We ran DFT (r2SCAN) on MgAl3B2 (space group P3m1, No. 156) and found that its volume is 13 Å³ per atom.
When LaTaF8 (space group P422, No. 89) is calculated with DFT (r2SCAN), the volume is 12 Å³ per atom.